We ran r2SCAN meta-GGA on PdPbSb (F-43m, No. 216) and found that its magnetic moment is 0.00 μB/atom.
When cubic pyrochlore calcium pyroniobate is calculated with r2SCAN meta-GGA, the magnetic moment is 0.00 μB/atom.
When CaZnB2 (R3m, No. 160) is calculated with r2SCAN meta-GGA, the magnetic moment is 0.00 μB/atom.
When Tb2RuIn (Fm-3m) is calculated with r2SCAN meta-GGA (remark: 4f moments left out), the magnetic moment is 0.00 μB/atom.
We ran rev-vdW-DF2 on Hg3GeF6 (C2/m, No. 12) and found that its magnetic moment is 0.00 μB/atom.
When LiScIrSn (F-43m, No. 216) is calculated with r2SCAN meta-GGA, the magnetic moment is 0.00 μB/atom.
We ran r2SCAN+rVV10 on half-Heusler MgPtSb and found that its magnetic moment is 0.00 μB/atom.
When BiSbF6 (R3) is calculated with r2SCAN+rVV10, the magnetic moment is 0.00 μB/atom.
When CsRb2BiO4 (Pmn21, No. 31) is calculated with r2SCAN+rVV10, the magnetic moment is 0.00 μB/atom.
When Ca3Y5As4 (R-3m) is calculated with DFT (PBEsol), the magnetic moment is 0.00 μB/atom.
We ran r2SCAN+D4 on HgScSI (Pmmn, No. 59) and found that its magnetic moment is 0.00 μB/atom.
We ran r2SCAN+rVV10 on Cs3NbS4 (I-43m, No. 217) and found that its magnetic moment is 0.00 μB/atom.